crystal & case & theory & remark & C_Q (e²qQ/h) of ⁶⁷Zn [MHz] \\
\hline
amorphous form of InGaZnO4 & Zn atom (bonded to 4 O; 3.71 Å from the defect) at an O vacancy holding two H (charge +2; as one H on metal and a hydroxyl; the missing O was bonded to 2 In, 1 Ga and 1 Zn; nearest metals Ga at 2.0 Å, In at 2.2 Å, Zn at 2.5 Å, In at 2.5 Å and Zn at 3.2 Å) & HSE06 on r2SCAN geometries & such values missed their lab check; a learned potential made the glass; the sign means little, as η is near 1 & -22.6 \\